r2SCAN with the gap of HSE06, with independent particles gives S4 Si1 Zn2 (I-4) an extinction coefficient k of the film at 193 nm of 1.60 and a Re(ñ) of the film at 193 nm of 2.97.
r2SCAN, with independent particles predicts that Ca2 Ga7 Zn1 (P-4m2) has an extinction coefficient k of the film at 193 nm of 2.21 and a Re(ñ) of the film at 193 nm of 0.68.
r2SCAN, with independent particles predicts that Bi3 Ni2 (R-3c) has an extinction coefficient k of the film at 193 nm of 1.90, a Re(ñ) of the film at 193 nm of 0.95 and an absorber thickness for OD = 3 at λ = 193 nm of 60 nm.
r2SCAN, with independent particles predicts that simple cubic barium bismuth oxide has an extinction coefficient k of the film at 193 nm of 0.87, a Re(ñ) of the film at 193 nm of 2.33 and an absorber thickness for OD = 3 at λ = 193 nm of 119 nm.
r2SCAN, with independent particles gives Co1 La6 Pb2 (Fm-3m) an extinction coefficient k of the film at 193 nm of 2.08 and a Re(ñ) of the film at 193 nm of 0.53.
r2SCAN, with independent particles gives Y6GaSi2 (Immm) an extinction coefficient k of the film at 193 nm of 2.01 and a Re(ñ) of the film at 193 nm of 1.29.
r2SCAN with the gap of HSE06, with independent particles predicts that shirokshinite (KNaMg2Si4O10F2) has an extinction coefficient k of the film at 193 nm of 0.00 and a Re(ñ) of the film at 193 nm of 1.63.
r2SCAN, with independent particles predicts that Cd1 La1 Sc1 (P4/nmm) has an extinction coefficient k of the film at 193 nm of 1.90, a Re(ñ) of the film at 193 nm of 1.40 and an absorber thickness for OD = 3 at λ = 193 nm of 58 nm.